formula & symmetry & case & functional & remark & result \\
\hline
Nb$_{3}$V$_{7}$O$_{20}$ & Cm & - & r²SCAN & the magnetic order is undecided & largest site-resolved magnetic moment 1.24 Bohr magnetons; J$_{s}$ 0.37 T; modulus of the electron spin polarization P(E$_{F}$) 100 %; E(lowest non-FM order) − E(FM) 0.0 meV per magnetic atom \\
Ba$_{4}$SrO$_{5}$ & I4/m & - & PBE0 & without LO-TO splitting & ω$_{max}$(Γ) 311 cm⁻¹ \\
Fe$_{7}$Ga$_{3}$ & C2/m & - & r²SCAN & - & bulk modulus B 152 GPa \\
MoSe2 & P-6m2 & (0001) surface, against: water & band alignment (HSE06, as a correction to r²SCAN+rVV10) & - & energy difference E$_{C}$ − E(H⁺/H₂) at pH 7 (HSE06, vacuum scale) 0.15 eV; OER driving force of photogenerated holes at pH 7 from HSE06 0.29 eV; minimum HSE06 band-edge margin of the lowest-energy surface for straddling the water redox potentials at neutral pH 0.15 eV \\
CdGa$_{2}$SiAs$_{4}$ & I$\bar{4}$2m & - & HSE & - & calculated smallest valence-to-conduction band separation at the same k-point 1.26 eV; calculated band-gap energy (incl. SOC) 1.18 eV \\
Ti$_{14}$W$_{4}$B$_{4}$C$_{17}$(0001) surface & R$\bar{3}$m & - & r²SCAN & - & E$_{vac}$ − E$_{F}$ 6.5 eV \\
Mg$_{6}$PdHf$_{5}$Br$_{36}$ & P321 & - & HSEsol & - & density 4.51 g/cm³; decomposition energy (negative if stable) -11 meV per atom \\
Cs3Ti8O16 & C2/m & - & r²SCAN & - & modulus of rigidity (G) 29 GPa; modulus of elasticity in tension 78 GPa \\
HgSc2S4 & No. 227 & - & r²SCAN+rVV10 & - & cell volume per atom 22 A^3/atom \\
CdIn3GeN5 & P21 & (102) surface & r²SCAN & - & surface energy γ 1.5 J m-2 \\
Cd5In6Al4S20 & I-4 & Zn on In's site & r²SCAN+rVV10, against HSE06's band edges & - & E$_{C}$ − E$_{D}$ 2.25 eV; dopant acceptor level above the VBM 0.99 eV; min(E$_{T}$ − E$_{V}$, E$_{C}$ − E$_{T}$) for the deepest defect level 0.99 eV \\
Ta$_{10}$Te$_{5}$Se$_{13}$ & Cmc2$_{1}$ & - & r²SCAN+rVV10 & - & net magnetic moment μ 0.1 Bohr magnetons per atom \\
NaMg$_{4}$Ta$_{4}$WRu$_{2}$ & P4/mmm & - & GGA-PBEsol & - & modulus of rigidity (G) 45 GPa; modulus of elasticity in tension 113 GPa \\
Ag$_{16}$Cd$_{7}$GaMoSi$_{7}$Te$_{8}$Se$_{24}$ & Cm & - & r²SCAN+rVV10 & - & density 5.71 g/cm³; decomposition energy (negative if stable) 102 meV per atom; crystal binding energy relative to isolated atoms 3.25 eV/atom; DOS at the Fermi level 0.00 per eV per atom \\
BaPtSb & P6$_{3}$/mmc & - & r²SCAN & - & bulk modulus B 64 GPa \\
K2PdSe2 & C2/m & - & the study of doping limits (r²SCAN+rVV10, against HSE06's band edges) & - & n-type dopability limit below the conduction-band minimum (CBM) -0.22 eV; Fermi-level limit for hole doping, measured upward from the top of the valence band -0.53 eV \\